Calculated properties

Formula & Symmetry & Functional & Result \\
\hline
Sr$_{6}$PtAg$_{2}$ & #14 & r2SCAN & Bader partial charge averaged over Sr sites 1.05 e; Bader partial charge averaged over Pt sites -2.27 e; Bader partial charge averaged over Ag sites -2.03 e \\
Hg$_{2}$(H$_{2}$S)(SH) & #1 & r2SCAN+rVV10 & Bader partial charge averaged over Hg sites 0.20 e; Bader partial charge averaged over H sites 0.02 e; Bader partial charge averaged over S sites -0.24 e \\
Cr$_{4}$SnSe$_{8}$ & #166 & r2SCAN & Bader partial charge averaged over Cr sites 1.23 e; Bader partial charge averaged over Sn sites 1.24 e; Bader partial charge averaged over Se sites -0.77 e \\
BaPd$_{2}$Ge$_{2}$ & #139 & r2SCAN & Bader partial charge averaged over Ba sites 1.33 e; Bader partial charge averaged over Pd sites -0.56 e; Bader partial charge averaged over Ge sites -0.10 e \\
MnRuPtAl & F-43m & r2SCAN & Bader partial charge averaged over Mn sites 0.90 e; Bader partial charge averaged over Ru sites -1.07 e; Bader partial charge averaged over Pt sites -1.88 e; Bader partial charge averaged over Al sites 2.06 e \\
NaZnInCl$_{4}$ & #11 & r2SCAN+rVV10 & Bader partial charge averaged over Na sites 0.89 e; Bader partial charge averaged over Zn sites 1.14 e; Bader partial charge averaged over In sites 0.84 e; Bader partial charge averaged over Cl sites -0.72 e \\
Rb$_{8}$Br$_{5}$Cl$_{3}$ & #166 & r2SCAN+rVV10 & Bader partial charge averaged over Rb sites 0.84 e; Bader partial charge averaged over Br sites -0.83 e; Bader partial charge averaged over Cl sites -0.86 e \\
YAg$_{4}$Zn & #12 & r2SCAN & Bader partial charge averaged over Y sites 1.73 e; Bader partial charge averaged over Ag sites -0.47 e; Bader partial charge averaged over Zn sites 0.14 e \\
KHg$_{2}$Np$_{3}$Cl$_{12}$ & #12 & r2SCAN+U & Bader partial charge averaged over K sites 0.89 e; Bader partial charge averaged over Hg sites 0.02 e; Bader partial charge averaged over Np sites 2.29 e; Bader partial charge averaged over Cl sites -0.65 e \\
HfRuPt$_{2}$ & #123 & r2SCAN & Bader partial charge averaged over Hf sites 1.87 e; Bader partial charge averaged over Ru sites -0.24 e; Bader partial charge averaged over Pt sites -0.81 e \\
Na$_{3}$Sc(PO$_{4}$)$_{2}$ & #12 & r2SCAN & Bader partial charge averaged over Na sites 0.89 e; Bader partial charge averaged over Sc sites 2.20 e; Bader partial charge averaged over P sites 3.87 e; Bader partial charge averaged over O sites -1.58 e \\
Cs$_{2}$BaNpF$_{8}$ & #119 & r2SCAN+U & Bader partial charge averaged over Cs sites 0.92 e; Bader partial charge averaged over Ba sites 1.75 e; Bader partial charge averaged over Np sites 2.84 e; Bader partial charge averaged over F sites -0.80 e \\